Simulation summary

monoclinic Y<sub>3</sub>LaO<sub>6</sub> in Cm | HSE06 hybrid DFT | alloy formation enthalpy from the P-3m1 parent compounds La<sub>2</sub>O<sub>3</sub> and Y<sub>2</sub>O<sub>3</sub> 18.87 meV per atom